Calculated properties

crystal  space group  case  functional  remark  result
Sc8C2N3  C2/m  -  PET-OMAD-S (machine-learned potential)  -  lowest optical-branch frequency at the BZ center (negative for an imaginary mode) 189.1 cm-1
Zn₂AuLa₃  P4/mmm  (110) surface, film thickness 10.5 Å  HSE06  -  work function φ 2.92 eV
SnRh₂Y  P6₃/mmc  In at the Sn position (InSn), 1 out of 8  PET-OMAD-S (machine-learned potential)  -  substitutional energy 0.63 eV
GaCuZr  F4̄3m  -  PBEsol  -  density of states within about 0.2 eV of the Fermi energy 0.073 states/eV per atom; Hill-averaged shear modulus GH 64.94 GPa; VRH Young's modulus 166.1 GPa; elastic constant C11 213.8 GPa; elastic constant C12 80.70 GPa; elastic constant C44 63.88 GPa
Pt₂Ta  I4/mmm  (001) surface, film thickness 8.4 Å  r2SCAN  -  work function φ 5.34 eV
BiAs₅Sb₂Se₄Te₈  Pm  -  r2SCAN+D3(BJ)  doubtful: the gap is so narrow that the bands may be inverted  mh* (harmonic average over directions) 0.194 m0
Hf4Ti2SiGe3  Amm2  -  PET-OMat-S (machine-learned potential)  -  Hill-averaged shear modulus GH 78.15 GPa; VRH Young's modulus 196.8 GPa; maximum phonon frequency at Γ (simulation cell) 368.2 cm-1; excess enthalpy over a mechanical mixture of P4/mbm Hf₂TiSi₂ and P4/mbm Hf₂TiGe₂ 0.477 meV/atom; polycrystalline Poisson's ratio ν (Hill average) 0.259; longitudinal sound velocity vl (polycrystalline) 4.950 km/s
InCu  P6₃/mmc  neutral B interstitial defect (Bᵢ), Cu-rich environment, 24 atoms per supercell  r2SCAN+SOC  doubtful: it includes the strain energy of another functional's geometry  E_f 1.77 eV